* VCo2Ga3 (P4/mmm), neutral Co-on-V antisite, 24-atom cell, from the pure elements: DFT (r2SCAN) (remark: doubtful) formation energy 0.3 eV
* ULiN2 (I41/amd): hybrid DFT (HSE06) largest spin moment on one atom 1.064 μB
* Co3Al2B2 (Cmmm), (100) surface, 5.8 Å film: DFT (PBEsol) (remark: doubtful: the cells may differ in a second way, such as a distortion that only some of them made, so their differences needn't come from the stated change) work function 4.5 eV
* PdCoSb2(10-10) slab (P-3m1), 6.8 Å slab: HISS (remark: doubtful: it includes the strain energy of another functional's geometry) surface energy 1.0 J/m2